crystal, space group, case, theory, remark, result
the reaction CH2CHC(O)CHCCHC* → CHCHC(O)CHCCHC* + H* on Ru(0001), -, -, optB88-vdW//rev-vdW-DF2, not checked against measurements, "reaction energy relative to isolated adsorbed species, without coadsorbate interactions -0.16 eV"
cubic BAs, F-43m, "Sn incorporated on the B sublattice, charge state +1, free-carrier scattering neglected", r2SCAN + T-matrix and Boltzmann transport, this method missed its lab check on dopants that give free carriers, defect concentration n_d that lowers κ_L by 10% at 300 K 4.8e+17 cm⁻³; defect concentration n_d that lowers κ_L by 50% at 300 K 5.2e+18 cm⁻³
Σ5 (310)[001] symmetric tilt GB in CsCl-type NiAl with Mo on Ni sites, -, 1.29 solutes per nm² of boundary, r2SCAN, not checked against measurements, lowest segregation energy relative to the same kind of site in bulk NiAl (negative if bound) -1.26 eV
Sn(OtBu)4 adsorbed on α-cristobalite SiO2(101) with 4.9 single silanols per nm², -, associative (non-dissociative) adsorption at 0.61 nm⁻², rev-vdW-DF2//r2SCAN+rVV10, the same calculation in r2SCAN+rVV10 missed its lab check, adsorption energy (negative if bound) -1.08 eV
gas-phase protolysis Rh(acac)(cod) + HCl → Rh(cod)Cl + Hacac, -, "Hacac: acetylacetone (enol), acac: acetylacetonate, cod: 1,5-cyclooctadiene", PW6B95-D3(BJ)//ωB97X-D3(BJ), the same calculation in ωB97M-V missed its lab check on transition metals' reaction enthalpies, enthalpy of reaction at 298 K 43.3 kJ/mol
perovskite SrTiO3, -, "(111) film at +3% biaxial strain, space group Cc, pseudocubic axes a ≤ b ≤ c", LDA, "not checked against measurements; the cell is polar, so this may be a frozen ferroelectric's response; omits the quantum motion that keeps real SrTiO3 non-polar", ionic dipole moment per unit volume from formal charges 20.5 μC/cm²
HfF4 in amorphous form, -, "reaction Hf* + 4 F* + 2 CH3OH(g) → Hf vacancy + HfF2(OCH3)2(g) + 2 HF(g) at a top Hf atom (originally bonded to 6 F), in-plane supercell area: 1.39 nm2", ωB97M-V//r2SCAN+rVV10, r2SCAN+rVV10 missed its lab check on which materials etch; one site of one small amorphous model, overall reaction energy per removed atom 3.80 eV
β-ZrF4(-111) surface, -, "reaction Zr* + F* + CH3OH(g) → Zr(OCH3)* + HF(g) at a top Zr atom (originally bonded to 6 F), in-plane supercell area: 1.80 nm2", r2SCAN+rVV10, not checked against measurements, ΔE_uptake of the ligand 0.09 eV